Simulation summary

KCd2Zn2As2P (space group R-3m) was studied in r2SCAN, where its electron effective mass for density of states calculations equals 0.088 m₀, its NC (300 K) equals 6.6e+17 cm^-3, its splitting between the lowest and second-lowest conduction bands equals 0.49 eV, its effective mass of holes equals 0.54 m₀, its valence-band density-of-states effective mass equals 1.2 m₀ and its effective density of states in the valence band at 300 K equals 3.1e+19 cm^-3.